* MoSi2 [I4/mmm, no. 139], free-standing 1.81 nm thick (110) film, 8 atomic layers thick, top surface covered by an ordered fluorine overlayer at 5.6 atoms nm⁻², T = 300 K, current ∥ [1-1-1]: RPBE on rescaled r2SCAN geometries (remark: not checked against measurements) ballistic conductance per unit width G/W 5.97 G₀/nm, ballistic conductance per unit cross-sectional area 0.253 ×10¹⁵ S/m², ballistic conductance per unit area normalised by its bulk value 1.74, conductivity normalised by its bulk value at the same constant τ 0.960, fraction of the adsorbate-free film's ballistic conductance along the same lattice direction 0.871
* Ir [Fm-3m, no. 225], free-standing 0.77 nm thick (100) film, 4 atomic layers thick, top surface covered by an ordered nitrogen overlayer at 6.7 atoms nm⁻², T = 300 K, current ∥ [001]: PBEsol on rescaled r2SCAN geometries (remark: not checked against measurements) ballistic conductance per unit width G/W 12.7 G₀/nm, ballistic conductance per unit cross-sectional area 1.29 ×10¹⁵ S/m², ballistic conductance per unit area normalised by its bulk value 0.625, conductivity normalised by its bulk value at the same constant τ 0.392, fraction of the adsorbate-free film's ballistic conductance along the same lattice direction 0.574
* CoSi [P2_13, no. 198], free-standing 0.66 nm thick (100) film, ordered adsorption of 5.2 O atoms per nm² on the upper surface of a film 12 atomic layers thick, both surfaces ending in Co/Si and cut 0.87 Å above the next Co/Si layer, current flow at 300 K along the in-plane <100> direction that conducts less: RPBE on rescaled r2SCAN geometries (remark: not checked against measurements) ballistic conductance per unit width at E − EF = -0.2 eV 2.15 G₀/nm, ballistic conductance per unit width at E − EF = -0.1 eV 2.30 G₀/nm, ballistic conductance per unit width at E − EF = +0.1 eV 2.17 G₀/nm, ballistic conductance per unit width at E − EF = +0.2 eV 2.51 G₀/nm
* Mo [Im-3m, no. 229], free-standing 1.12 nm thick (110) film, 5 ML, T = 300 K, I ∥ [1-1-1]: RPBE on rescaled r2SCAN geometries (remark: not checked against measurements) ballistic conductance per unit width at E − EF = -0.2 eV 18.5 G₀/nm, ballistic conductance per unit width at E − EF = -0.1 eV 18.5 G₀/nm, ballistic conductance per unit width at E − EF = +0.1 eV 22.4 G₀/nm, ballistic conductance per unit width at E − EF = +0.2 eV 25.1 G₀/nm